Simulation summary

1. interstitial W atom inside a free-standing 2H-WSe2 monolayer at −2% biaxial strain: HSE06 q at EF = E_VBM + Eg/2 0.00 e, stable charge state, max. 1 e, stable charge state, min. 0.00 e
2. an adatom of Pd on free-standing monolayer InSe: r²SCAN+rVV10 q at EF = E_VBM + Eg/2 0.00 e
3. Si_N (inner site) in free-standing monolayer MoSi2N4: HSE06 q at EF = E_VBM + Eg/2 -1 e, stable charge state, max. 0.00 e, stable charge state, min. -1 e
4. P on S's site beside a vacancy of S in the same plane in free-standing monolayer 2H-MoS2: HSE06 q at EF = E_VBM + Eg/2 -1 e, stable charge state, max. 0.00 e, stable charge state, min. -1 e
5. V_N–Ga_B pair in isolated 1L h-BN: dielectric-dependent range-separated hybrid r²SCAN q at EF = E_VBM + Eg/2 0.00 e, stable charge state, max. 1 e, stable charge state, min. -1 e
6. freestanding 1T-HfS2 monolayer with one Al adatom: r²SCAN+rVV10 (remark: a further charge may be stable) q at EF = E_VBM + Eg/2 1 e
7. Ta_Mo–V_Te complex in free-standing monolayer 2H-MoTe2: dielectric-dependent range-separated hybrid r²SCAN q at EF = E_VBM + Eg/2 -1 e, stable charge state, max. 1 e, stable charge state, min. -1 e
8. NH-for-Se substitution in a suspended 2H-MoSe2 monolayer: r²SCAN+rVV10 q at EF = E_VBM + Eg/2 0.00 e
9. P-for-Te substitution in a freestanding 2H-phase WTe2 monolayer: r²SCAN+rVV10 q at EF = E_VBM + Eg/2 -1 e
10. C_Se in free-standing monolayer 1T-ZrSe2: dielectric-dependent range-separated hybrid r²SCAN q at EF = E_VBM + Eg/2 -2 e, stable charge state, max. 2 e, stable charge state, min. -2 e
11. Mg_Sn in free-standing monolayer 1T-SnSe2: dielectric-dependent range-separated hybrid r²SCAN (remark: a further charge may be stable) q at EF = E_VBM + Eg/2 0.00 e, stable charge state, max. 2 e, stable charge state, min. -2 e
12. gallium adatom on a single layer of GaS in vacuum, with no substrate: r²SCAN+rVV10 q at EF = E_VBM + Eg/2 1 e